Computed values

According to G0W0 from r2SCAN, with the vacuum from r2SCAN, a (100)-oriented surface of β-NaFeO2-type magnesium silicon nitride has a one-shot GW electron affinity at the most stable facet of 0.73 eV and a G₀W₀ ionization energy (IE) of the lowest-energy facet of 7.01 eV.
At the G0W0 from r2SCAN, with the vacuum from r2SCAN level, a (100)-oriented surface of perovskite lanthanum scandate shows a one-shot GW electron affinity at the most stable facet of 0.27 eV.